First-principles data

r2SCAN+rVV10 gives ScN (100) on a WSe2 (0001) substrate a work of separation W_sep of 0.467 J m⁻², a shortest interatomic distance across the interface of 3.13 Å and an interface dipole of -0.169 eV.
r2SCAN+rVV10 gives KCl (110) on a CaF2 (110) substrate a work of separation W_sep of 0.372 J m⁻², a shortest interatomic distance across the interface of 2.57 Å and an interface dipole of 0.579 eV.
r2SCAN+rVV10 predicts that Ho (10-10) on a Dy2O3 (110) substrate (remark: this method failed a lab check: work of separation) has a work of separation W_sep of 2.20 J m⁻².
r2SCAN+rVV10 gives Mg (0001) on a HfH2 (101) substrate a work of separation W_sep of 1.45 J m⁻², a shortest interatomic distance across the interface of 2.11 Å and a work function of Mg minus that of HfH2 of 0.125 eV.
r2SCAN+rVV10 gives GeAsSe (001) on a ferroelectric orthorhombic HfO2 (100) substrate a work of separation W_sep of 0.483 J m⁻², a shortest interatomic distance across the interface of 2.95 Å and an interface dipole of -0.856 eV.
r2SCAN+rVV10 predicts that cubic CdSe (110) on a La2Hf2O7 (110) substrate has a work of separation W_sep of 0.499 J m⁻², a shortest interatomic distance across the interface of 2.19 Å and an interface dipole of 0.958 eV.
r2SCAN+rVV10 predicts that CaGeN2 (100) on a BaMg2P2 (10-11) substrate has a work of separation W_sep of 1.25 J m⁻², a shortest interatomic distance across the interface of 2.03 Å and an interface dipole of -0.540 eV.
r2SCAN+rVV10 predicts that TiN (100) on a RuP2 (101) substrate (remark: this method failed a lab check: work of separation) has a work of separation W_sep of 1.89 J m⁻².
r2SCAN+rVV10 predicts that Tm2O2S (0001) on an Y2SiO5 (20-1) substrate has a work of separation W_sep of 1.53 J m⁻², a shortest interatomic distance across the interface of 1.77 Å and an interface dipole of -0.287 eV.
r2SCAN+rVV10 gives K2SiF6 (111) on a WSe2 (0001) substrate a work of separation W_sep of 0.231 J m⁻², a shortest interatomic distance across the interface of 3.30 Å and an interface dipole of -0.210 eV.
r2SCAN+rVV10 gives Pm-3m SrTiO3(110) on Pm-3m KHgF3(110) a work of separation W_sep of 1.65 J m⁻², a shortest interatomic distance across the interface of 2.02 Å and an interface dipole of 0.241 eV.
r2SCAN+rVV10 predicts that C2/m Al2O3(100) on Pnnm RuAs2(010) has a work of separation W_sep of 0.612 J m⁻², a shortest interatomic distance across the interface of 2.73 Å and an interface dipole of 0.889 eV.